Simulation summary

When Be1 Cl3 Rb1 in Cmc2$_{1}$, No. 36 ([001] axis strained uniaxially by +2.4%) is calculated with HSE06, the calculated E$_{gap}$ is 6.7 eV.
When aluminium orthophosphate in F$\bar{4}$3m, No. 216 (keeping the AlVO$_{4}$ lattice) is calculated with HSE06, the calculated E$_{gap}$ is 6.1 eV. As measured, unstrained AlPO4 (phase not stated) has an optical gap of 8.1 eV.